Computed values

stibnite (Sb2S3), substitutional W impurity at the Sb site, on the 4c site with 5 S neighbours at a mean 2.70 Å; r²SCAN+rVV10; W–S nearest-neighbour bond length for charge +3: 2.27 Å; displacement of W from the lattice site in charge state +3: 0.38 Å; W–S nearest-neighbour bond length for charge +2: 2.37 Å; displacement of W from the lattice site in charge state +2: 0.31 Å; W–S nearest-neighbour bond length for charge +1: 2.40 Å; displacement of W from the lattice site in charge state +1: 0.28 Å